[PBEsol+D3(BJ)] InAl4P3As2 (space group R3m, no. 160) (remark: doubtful: it includes the strain energy of another functional's geometry): E_f = -0.4 eV per atom
[PET-MAD-S 1.6 (machine-learned potential)] CdTl4Sb4S (space group R3m): E_f = 0.0 eV per atom
[r²SCAN] Al5P3Bi2 (space group R3m, no. 160): E_f = -0.3 eV per atom
[r²SCAN] HgZn4Se2Te3 (space group R3m, no. 160): E_f = -0.5 eV per atom
[HSE06] MnIrCoGe (space group F-43m, no. 216): E_f = -0.5 eV per atom
[PET-MAD-S 1.6 (machine-learned potential)] TiPdGeSi (space group Pmn21): E_f = -0.4 eV per atom
[rMS-RPBEl] TaAu3 (space group Pmmn, no. 59) (remark: doubtful: it includes the strain energy of another functional's geometry): E_f = -0.1 eV per atom
[r²SCAN] Mg3HgO4 (space group C2/m, no. 12): E_f = -2.2 eV per atom